PBEsol ΔSCF on r2SCAN+rVV10 geometries run on bare β-Si₃N₄ (0001) surface, Si atom (in C3H9Si; bonded to 3 C, and to N of the surface) of the adsorbed product of the step SiMe3(NMe2) → SiMe3* + NMe2*, coverage 0.67 per nm² (remark: not checked against measurements; the surface is metastable, as it has a lower form; the product may have lower forms) finished: Si 2p3/2 core-level shift relative to Si bonded to N and 3 C in gas-phase SiMe3(NMe2) = 0.76 eV
rev-vdW-DF2 run on elementary step BH₃* + F* → BH₂* + HF* on Rh(111) (remark: not checked against measurements) finished: energy of reaction with all species adsorbed separately = 0.09 eV
r2SCAN+rVV10 run on initially clean Mo(100) after adsorption of 1.3 S atoms per nm², 0.79 nm² cell (remark: a rebuilt layer, which a real surface needn't reach; from a provisional projection; r2SCAN+rVV10's magnetism here may be an artefact) finished: ⟨ICOHP⟩ of S–Mo bonds, added S bound to 5 Mo = -2.30 eV, ICOBI-derived mean bond order of S–Mo bonds formed by added S having 5 Mo in the first coordination shell = 0.36
optB88-vdW//rev-vdW-DF2 run on the reaction C2H5* → C2H4* + H* on Co(0001) (remark: not checked against measurements) finished: energy of reaction with all species adsorbed separately = -0.32 eV
ωB97M-V//PBE0-D3(BJ) run on gas-phase reaction cyclo[C(CH2CH3)CH2CH2CH2CH] → cyclo[C(CH2CH3)CH2CH2CHCH] + H (remark: not checked against measurements) finished: Δ_rH(298 K) = 350.4 kJ/mol
transition-state theory on HSE06-D3(BJ)//r2SCAN+rVV10 run on amorphous Al₂O₃ with 7.2 OH/nm², tricarbonyl(trimethylenemethane)ruthenium adsorbed on a full inhibitor layer of (dimethylamino)trimethylsilane (bound by SiMe3(NMe2) + H* → SiC3H9* + C2H7N; 2.7 per nm²), 1.11 nm² cell, gas at 10 Pa (remark: not checked against measurements; one patch of a glass that a learned potential made; the slab has a lower form; with estimated vibrations) finished: log10 of the equilibrium fractional coverage by the intact molecule at 250 °C, ignoring reactions = -7.7
B2GP-PLYP-D3(BJ)//ωB97X-D3(BJ) run on gas-phase dissociative ionization e⁻ + Zn(NHtBu)2 → Zn(NHtBu)⁺ + NHtBu + 2 e⁻ (remark: not checked against measurements) finished: thermodynamic threshold (T = 0 K) = 10.74 eV
PBEsol ΔSCF on r2SCAN+rVV10 geometries run on clean (001) face of TiSi₂ in the C54 structure, surface Ti atom (bonded to 8 Si, and to Cl and Zr of the adsorbate; level with the adsorbate-free surface's top heavy atom; one of 2 alike) beside intact adsorbed ZrCl4, coverage 0.64 per nm² (remark: its lab check passed, but had no case like this; the thin slab distorts; the surface is metastable, as it has a lower form; partly dissociated, with a bond stretched by over 18%) finished: Ti 2p3/2 binding energy shift relative to the substrate peak = 0.56 eV
CCSD(T)//ωB97X-D3(BJ) run on gas-phase CH₂ClI fragmenting into CHClI and atomic hydrogen (remark: not checked against measurements) finished: energy required to break the bond at T = 0 K = 4.07 eV
r2SCAN+rVV10 run on a free-standing (110) film of 6 cation layers cut from monoclinic (P21/c) HfO2, bare (remark: not checked against measurements; the k-mesh can miss a band edge) finished: depth of the bulk conduction band minimum below the mean vacuum level of the two faces = 1.62 eV
DD-r2SCAN run on diamond-cubic Ge [Fd-3m], W on Ge's site, in its lowest form at each charge finished: relaxation volume ΔV_rel of the 0 charge state = 5.0 Å³, slope of the defect formation energy versus biaxial strain in the (001) plane (tensile positive) for charge state 0 = -30 meV/%, formation energy change per unit tensile strain under [110] uniaxial stress, defect charge 0 = -15 meV/%
rev-vdW-DF2 run on Ga substitutional at the S site of freestanding single-layer 2H-MoS₂ (remark: a lower bound, as the guest's own compounds aren't counted; not checked against measurements) finished: E_f(q = 0), Mo-rich, μ_Ga = μ(solid Ga) = 1.72 eV, E_f(q = 0), S-rich, μ_Ga = μ(solid Ga) = 3.06 eV